NdThRu3Si3 (P4/nmm) by r2SCAN meta-GGA -> enthalpy of formation -0.9 eV/atom
rhombohedral YNiPt$_{4}$ (R3m, no. 160) by r2SCAN meta-GGA -> enthalpy of formation -0.7 eV/atom
monoclinic Na$_{4}$FeO$_{5}$ (C2/m, no. 12) by r2SCAN+U -> enthalpy of formation -1.4 eV/atom
triclinic Tl$_{5}$BiO$_{4}$ (P1, no. 1), NM calculation by r2SCAN meta-GGA -> enthalpy of formation -0.8 eV/atom